Q: What does Boltzmann transport with scattering in proportion to the density of states (r2SCAN's bands fitted to HSE06's, with spin-orbit coupling) give for Cu2AuVSe4 in P31, #144 (temperature: 600, bands: hse06, doping: 19)?
A: The Seebeck coefficient with 10¹⁹ electrons per cm³ at 600 K, with scattering in proportion to the density of states is -516 μV/K and the Seebeck coefficient with 10¹⁹ holes per cm³ at 600 K, with scattering in proportion to the density of states is 386 μV/K.

Task: estimate the HSE06 result for Y3ScO6 in R-3, #148 (temperature: 300).
Answer: lattice thermal conductivity in its best direction at 300 K by the Boltzmann equation in HSE06 12.62 W/(m K), mean lattice thermal conductivity with one isotope of each element at 300 K by the Boltzmann equation in HSE06 12.22 W/(m K), share of the heat-carrying phonons' scattering that is by four-phonon collisions at 300 K by the Boltzmann equation in HSE06 2.0 %, free path beyond which half of the heat is carried at 300 K by the Boltzmann equation in HSE06 93.6 nm, lattice thermal conductivity along a at 300 K by the Boltzmann equation in HSE06 12.62 W/(m K) and lattice thermal conductivity along b at 300 K by the Boltzmann equation in HSE06 12.62 W/(m K)

Q: What does the Boltzmann equation for a metal (r2SCAN, scaled by Ziman's formula, with PBEsol's spin-orbit correction) give for NaCl-type InTe (spin-orbit: if heavy)?
A: The phonon-limited resistivity at 77 K by Ziman's formula is 5.45 μΩ cm.

Q: What does r2SCAN+DMFT at 600 K with a fixed double counting, paramagnetic, with an assumed rate for phonons give for Mn3Ge in Cmcm (double counting: fixed, bands: r2scan, kelvin: 600)?
A: The resistivity at 600 K by DMFT is 190 μΩ cm and the paramagnet's Seebeck coefficient at 600 K by DMFT is -1 μV/K.

Task: estimate the r2SCAN result for KB3S5 in P1.
Answer: electronic permittivity by r2SCAN 4.18

Task: estimate the HSE06 result for cubic Lu2Ge2O7.
Answer: net magnetic moment 0.0 μB/atom

Task: estimate the r2SCAN result for LiN3 in Pa-3.
Answer: net magnetic moment 0.0 μB/atom

Task: estimate the r2SCAN result for Sc2Se3 in R-3c, #167.
Answer: density 4.47 g/cm³, energy above competing phases 46 meV/atom and cohesive energy 5.05 eV/atom
Experimentally, Sc2Se3 (Fddd) has a cohesive energy of 4.91 eV per atom (heats of formation). Experimentally, Sc2Se3 (Sc2S3 type, orthorhombic, Fddd) has a density of 4.55 g/cm³ (298 K).

Task: estimate the HSE06 result for SrSn2S3 in Imm2, #44.
Answer: theoretical band gap 0.7 eV

Task: estimate the r2SCAN result for CsKMgCl4 in Pnma.
Answer: shear modulus 3 GPa and Young's modulus 8 GPa

Q: What does r2SCAN give for BeCl2(310) in I-43m, #217?
A: The surface energy is 0.3 J/m2.

Q: What does r2SCAN+rVV10 give for Sr3Bi2O(130) in Pbam, #55?
A: The surface energy is 0.7 J/m2.